Calculated properties

La2SrSi2O8 in R-3m, No. 166 by r²SCAN+rVV10 => net magnetization 0.00 Bohr magnetons per atom
Pa3AgN4S2 in R3m, No. 160 by hybrid DFT (HSE06) => net magnetization 0.00 Bohr magnetons per atom